Simulation summary

r2SCAN on r2SCAN+rVV10 geometries predicts that the reaction La-O + CH3OH → La-OCH3 + H-O of one molecule with one La-O bond in La₂Si₂O₇ glass (one 2.36 Å bond, chosen for its low-lying saddle point, between the attacked La (bonded to 6 O) and the leaving O (bonded to 1 Si and 2 La, at 101° and 165° to the bond)) (remark: not checked against measurements; a learned potential made the glass; other bonds change too; the search is unsure in glasses with a metal) has an initial-state energy (molecule next to the bond) referenced to the free gas and the bare glass of -0.55 eV.
PBE0-D3(BJ) on r2SCAN+rVV10 geometries predicts that the reaction Ti-O + H2 → Ti-H + H-O of one molecule with one Ti-O bond in SrTiO₃ glass (at one 1.8 Å bond picked as typical, with the attacked Ti bonded to 4 O, and the leaving O to 1 Ti and 4 Sr at angles of 83°, 86°, 106° and 120° to the bond) (remark: not checked against measurements; a learned potential made the glass; the search is unsure in glasses with a metal) has an initial-state energy (molecule next to the bond) referenced to the free gas and the bare glass of -0.17 eV.
rev-vdW-DF2 on r2SCAN+rVV10 geometries predicts that the reaction Nb-O + HF → Nb-F + H-O of one molecule with one Nb-O bond in amorphous Nb2O5 (at one 1.9 Å bond picked as typical, with the attacked Nb bonded to 6 O, and the leaving O to 3 Nb at angles of 106° and 131° to the bond) (remark: not checked against measurements; a learned potential made the glass; other bonds change too; the search is unsure in glasses with a metal) has an initial-state energy (molecule next to the bond) referenced to the free gas and the bare glass of -0.34 eV.
rev-vdW-DF2 on r2SCAN+rVV10 geometries gives the reaction Si-O + HCl → Si-Cl + H-O of one molecule with one Si-O bond in low-density amorphous form of SiO₂ (for one 1.62 Å Si–O bond chosen for its low-energy transition state, attacked Si coordinated by 4 O, leaving O by 2 Si, Si–O–Si angle 123°) (remark: not checked against measurements; the glass is a bond-switching model) an initial-state energy (molecule next to the bond) referenced to the free gas and the bare glass of -0.33 eV.
r2SCAN on r2SCAN+rVV10 geometries predicts that the reaction Al-O + H2 → Al-H + H-O of one molecule with one Al-O bond in Al₂SiO₅ glass (one 1.7 Å bond screened for low saddle-point and product energies, nearest neighbours 4 O for the attacked Al and 2 Al for the leaving O, whose bond angle is 126°) (remark: not checked against measurements; a learned potential made the glass; the search is unsure in glasses with a metal) has an initial-state energy (molecule next to the bond) referenced to the free gas and the bare glass of 0.07 eV.
r2SCAN+rVV10 predicts that the reaction Se-Se + H2O → Se-OH + H-Se of one molecule with one Se-Se bond in amorphous As2Se3 (at one 2.37 Å bond picked as typical, with the attacked Se bonded to 1 Se and 1 As, and the leaving Se to 1 Se and 1 As at an angle of 101° to the bond) (remark: not checked against measurements; a learned potential made the glass) has an initial-state energy (molecule next to the bond) referenced to the free gas and the bare glass of -0.30 eV.
rev-vdW-DF2 on r2SCAN+rVV10 geometries predicts that the reaction Si-N + H2 → Si-H + H-N of one molecule with one Si-N bond in Si₄O₅N₂ glass (attack on Si bonded to 3 N and 1 O, at one 1.8 Å bond chosen for a low-energy TS, the leaving N linking 3 Si with angles of 88° and 129° to that bond) (remark: not checked against measurements; a learned potential made the glass) has an initial-state energy (molecule next to the bond) referenced to the free gas and the bare glass of -0.13 eV.
rev-vdW-DF2 on r2SCAN+rVV10 geometries predicts that the reaction Ti-O + NH3 → Ti-NH2 + H-O of one molecule with one Ti-O bond in TiSi₂O₆ glass (one typical bond, r(Ti–O) = 1.79 Å, CN(attacked Ti) = 4 O, CN(leaving O) = 1 Si + 1 Ti, θ at O = 129° relative to the bond) (remark: not checked against measurements; a learned potential made the glass; other bonds change too; the search is unsure in glasses with a metal) has an initial-state energy (molecule next to the bond) referenced to the free gas and the bare glass of -0.99 eV.